Calculations on trigonal SnSi₁₁ (P3m1, #156) with MACE-MPA-0 (machine-learned potential) yield an elastic stiffness constant C44 of 35.61 GPa, an isotropic Poisson ratio (VRH) of 0.272, an empirical Vickers hardness estimate of 6.493 GPa, a polycrystalline longitudinal elastic wave velocity v_l of 7.085 km/s, a polycrystalline shear wave velocity of 3.966 km/s and a Debye temperature from elastic constants of 471.6 K.
With PBE+U, we obtain for tetragonal K₂NaMnF₆ (I4/mmm, #139) a unit cell dimension a of 5.895 Å and a lattice constant c of 8.746 Å. In the lab, it shows a = 5.778, c = 8.577 Å (tetragonal distorted elpasolite).
Calculations on monoclinic Ta₃NbN₄O₄ (Cm, #8) with DFT-PBEsol yield a hole conductivity effective mass (directional harmonic mean) of 1.078 mₑ.
With DFT-r2SCAN, we obtain for D019 Ti₃Ga (P6₃/mmc, #194) (biaxially strained by +0.75% in the (0001) plane) (remark: without LO-TO splitting) a highest phonon wavenumber at q = 0 (without LO–TO splitting) of 291 cm⁻¹.